Simulation summary

PET-OMAD-S (machine-learned potential) predicts that CdAl2Se4 (Fd-3m) has a shear modulus (Hill average) of 26.71 GPa, a Young's modulus (Hill average) of 70.80 GPa, an elastic constant C11 of 86.23 GPa, an elastic constant C12 of 58.29 GPa, an elastic constant C44 of 41.15 GPa and a Poisson's ratio (Hill average) of 0.326. WC gives orthorhombic manganese(II) selenide (MnSe) (Cmc2₁) (remark: doubtful) a mean electron effective mass of 1.69 electron masses. PBE gives cubic diamond (carbon) ((001) plane strained biaxially by -1.5%) a static dielectric constant of 5.8. Measurements on unstrained C (cubic, Fd-3m) find a static permittivity of 5.7. PBE gives trigonal Al₅BN₆ (P3m1) a calculated band gap of 4.21 eV. r2SCAN gives rhombohedral SnSi₆C₇ (R3m) (uniaxially strained by +3% along [11-20]) a hole mass (harmonic mean over directions) of 0.594 m_e. PBE gives TiMn6Ge6 (P6/mmm) a formation energy of -0.24 eV per atom. PBE+D3(BJ) predicts that TiCl4 (P2/c) (-1.6% biaxial strain in the (001) plane) has a lattice constant a of 6.011 Å, a lattice constant b of 7.100 Å, a lattice constant c of 5.924 Å, a density of 2.594 g/cm³, a mean distance to the nearest neighbour of 2.255 Å and a shortest distance from Cl to its first shell of neighbours of 2.187 Å. As measured, unstrained TiCl4 (phase not stated) has a density of 2.06 g/cm³ (194 K, solid). rSCAN predicts that a 2D sheet of Ga₂Te₂ClI (isotropic in-plane strain of +1.5%) (remark: doubtful) has an ionization potential of 6.45 eV. PET-OMAD-S (machine-learned potential) gives TiPtSi (Pnma) (-0.8% biaxial strain in the (001) plane) a lowest optical phonon at the zone centre (negative if imaginary) of 80.81 cm⁻¹. PBEsol gives tetragonal MnFe (P4/mmm) (uniaxially strained by +2.4% along [001]) (remark: doubtful) a lattice constant a of 2.403 Å, a lattice constant c of 3.516 Å, a density of 9.057 g/cm³, a mean distance to the nearest neighbour of 2.403 Å, a shortest distance from Fe to its first shell of neighbours of 2.403 Å and a longest distance from Fe to its first shell of neighbours of 2.445 Å. PBE gives Nb3Co20C6 (Fm-3m) a volume of 9.8 Å³ per atom. r2SCAN predicts that rhombohedral Mo₆SbS₈ (R-3) ((0001) plane strained biaxially by +4.5%) has a lattice constant a of 9.667 Å, a lattice constant c of 11.02 Å, a density of 5.329 g/cm³, a mean distance to the nearest neighbour of 2.435 Å, a shortest distance from S to its first shell of neighbours of 2.399 Å and a longest distance from S to its first shell of neighbours of 2.630 Å.